Within HSE06, SnNi2Se3 (P-3m1, No. 164) is found to have a calculated energy band gap of 0.00 eV.
Within PBEsol, the (100) surface of NbNiAs (Pnma) (9.4 Å film) is found to have a calculated energy band gap of 0.00 eV.
Within PBEsol, the (001) facet of Ca3TaN3 (Cmcm, No. 63) (film thickness 5.1 Å) is found to have a calculated energy band gap of 1.08 eV.
Within r²SCAN, a (110) film of KNa2Sb (about 8 Å thick) is found to have a calculated energy band gap of 0.62 eV.
NiPd5InSn (Amm2, No. 38) was studied in PBEsol, where its calculated energy band gap equals 0.00 eV.
Ni2InSn2 (Pmmn, No. 59) was studied in TM, where its calculated energy band gap equals 0.00 eV.
Within HSE06, the (11-20) facet of RbAu3Si (R3m, No. 160) (film thickness 13.6 Å) is found to have a calculated energy band gap of 0.00 eV.
The (110) facet of half-Heusler TiIrAs (F-43m, No. 216) (film thickness 8.3 Å) was studied in HISS+SOC, where its calculated energy band gap equals 0.60 eV.